In3AlAs4 (R3m), neutral As vacancy (site 6 of 8), 48-atom cell; r2SCAN+D3(BJ)-ATM (remark: doubtful); total spin moment ms of the cell: 0.333 μB; maximum site-projected spin moment: 0.045 μB
orthorhombic ZrGeSiN4 (I212121), neutral N monovacancy (4-fold site), periodic cell with 28 atoms; DFT-PBEsol (remark: doubtful); total spin moment ms of the cell: 0.477 μB; maximum site-projected spin moment: 0.031 μB
rhombohedral LiAg2BiCl6 (R3), neutral Ag monovacancy (site 2 of 2), periodic cell with 30 atoms; DFT-r2SCAN; total spin moment ms of the cell: 1 μB; maximum site-projected spin moment: 0.148 μB
monoclinic H2FePO5 (C2/c), substitutional N on the O site (next to 2 H), 3.33% N doping; r2SCAN+rVV10 (remark: not the ground state; doubtful: the cell isn't fully relaxed); total spin moment ms of the cell: 29 μB; maximum site-projected spin moment: 4.071 μB
H4NI (P4/nmm), S substituting for I, 1 in 8; mBEEF; total spin moment ms of the cell: 1.001 μB; maximum site-projected spin moment: 0.494 μB
KNaWO2F4 (P4/nmm), N substituting for O (site 1 of 2), 12.5% N; r2SCAN+D3(BJ); total spin moment ms of the cell: 1 μB; maximum site-projected spin moment: 0.516 μB
SiO2 (I-42d), Ga substituting for Si, 1 in 16; DFT-PBEsol; total spin moment ms of the cell: 1 μB; maximum site-projected spin moment: 0.115 μB
rhombohedral Zn7S6Te (R3m), neutral Te-on-Zn antisite (site 2 of 7), periodic cell with 42 atoms; DFT-r2SCAN; total spin moment ms of the cell: 0.000 μB; maximum site-projected spin moment: 0.000 μB